Simulation summary

| Compound | Space group | System | Functional | Remark | Result |
|---|---|---|---|---|---|
| CuAl2 | I4/mcm | La migration by the vacancy mechanism, on Al's site, paired with a vacancy of Al | optB86b-vdW on r2SCAN geometries | not checked against measurements | Eb(solute–vacancy), with Eb > 0 for attraction 1.61 eV |
| the reaction SiH3CH3* → SiH2CH3* + H* on Si-terminated PtSi(011) (axes b < a < c) precovered with 15.8 Si per nm² | - | 1.58 nm² cell | optB88-vdW//rev-vdW-DF2 | the same calculation in rev-vdW-DF2 missed its lab check on clean surfaces' barriers; the surface itself rearranges; the search may have missed a lower arrangement of the layer; it binds differently on the clean surface | transition-state energy relative to that on the clean surface, both referenced to the gas phase 0.32 eV |
| t-Hf0.5Zr0.5O2 (101) slab in vacuum (P42/nmc, 2 cation layers) | - | orientation referred to a 3.6 Å × 3.6 Å × 5.2 Å cell, cation planes alternately Hf and Zr, 4 surface O per 45 Å² on each face replaced with 2 F apiece | r2SCAN+rVV10 | not checked against measurements; the film left that phase as it relaxed, and what it became depends on the search | mean cation–F bond length for F with cation coordination number 3, film interior 2.27 Å; average Bader charge of F coordinated by 3 cations in the film interior -0.79 e |
| clean CoSi2(111) surface with Si–Co–Si trilayer termination | - | surface Si atom (bonded to 3 Co and 2 Si, and to N of the adsorbate; 0.1 Å above the adsorbate-free surface's top heavy atom; one of 3 alike) beside intact adsorbed ZrCp(NMe2)3, surface coverage 0.91 nm⁻² | r2SCAN on r2SCAN+rVV10 geometries | partly dissociated, with a bond stretched by over 18% | Bader charge on Si in the ground state 0.92 e; Bader charge of Si with the core hole (hole charge included) 0.07 e |
| β-SiC | - | substitutional Mo impurity at the Si site, 3C polytype, charge +1, spin 1/2, about D2d symmetry, nucleus: C with 3 Si at 1.89 to 1.91 Å and 1 Mo at 1.98 Å, 1.98 Å from the atom with the most spin, mean of 4 alike | HSE | - | A_iso(¹³C) -14.5 MHz; dipolar ¹³C hyperfine coupling constant T (A∥ = a_iso + 2T) 1.85 MHz; Voronoi atomic spin population ρ 0.014 electrons; s-orbital spin population in the atom's PAW sphere -0.002 electrons; p-orbital spin population in the atom's PAW sphere -0.009 electrons |
| step Rh(N,N'-dimethylacetamidinate)(CO)2* → Rh(CO)2* + N,N'-dimethylacetamidinate* on Rh(111) | - | Me-amd: N,N'-dimethylacetamidinate | rev-vdW-DF2 | this method missed its lab check; a ligand is bound by another atom than usual | forward barrier Ea,fwd, referenced to the adsorbed reactant 0.27 eV |
| NbSi2 | P6222 | vacancy-mediated migration of Ni, substitutional on the Si site, paired with V_Si | optB86b-vdW on r2SCAN geometries | not checked against measurements | Eb(solute–vacancy), with Eb > 0 for attraction -0.08 eV |
| gas-phase ligand metathesis of trimethyl(methylcyclopentadienyl)platinum with SiCl4 giving chlorodimethyl(methylcyclopentadienyl)platinum and SiCl3CH3 | - | - | ωB97M-V//ωB97X-D3(BJ) | not checked against measurements | enthalpy change of the reaction at 298 K -4.9 kJ/mol; reaction Gibbs energy ΔrG at 100 °C and 1 bar -9.2 kJ/mol; reaction Gibbs energy ΔrG at 200 °C and 1 bar -10.8 kJ/mol; reaction Gibbs energy ΔrG at 300 °C and 1 bar -12.5 kJ/mol; reaction Gibbs energy ΔrG at 400 °C and 1 bar -14.3 kJ/mol |